Computed values

Within HSE06@PBE, In$_{3}$GaO$_{6}$ (space group R3, no. 146) is found to have a calculated smallest direct gap of 2.700 eV.

Within PBE+D3(BJ), AgAuBr2 (space group P3m1) is found to have a lattice constant a of 4.212 angstrom, a c lattice constant of 13.75 angstrom, a D$_{calc}$ of 7.307 g cm⁻³, a mean nearest-neighbor separation of 2.755 angstrom, a distance from gold to the closest atom in its first coordination shell of 2.795 angstrom and a longest Au bond length in the first coordination shell of 2.821 angstrom.

Within PET-OMat-S (machine-learned potential), Al$_{2}$SbAs (space group R3m, no. 160) is found to have an elastic stiffness constant C$_{44}$ of 28.70 GPa.

GdNi4C (space group P6/mmm) was studied in PBE+U, where its enthalpy of formation equals -0.2 eV per atom.

Within GGA-PBE, ScIn$_{4}$AlN$_{6}$ (space group Cm, no. 8) (+1% uniaxial strain along [100]) is found to have a calculated energy gap of 0.7 eV.

RuNbO$_{4}$ (space group Cmmm, no. 65) was studied in HSEsol, where its magnetic moment equals 0.2 μB per atom.

PdAg$_{2}$ (space group Immm, no. 71) (at 9 GPa) was studied in EAM (force field), where its mean atomic volume equals 15 Å³ per atom.

Ba2TiOF6 (space group Cc) (+1.5% uniaxial strain along [010]) was studied in GGA-PBEsol (remark: doubtful), where its m$_{e}$* equals 4.37 mₑ.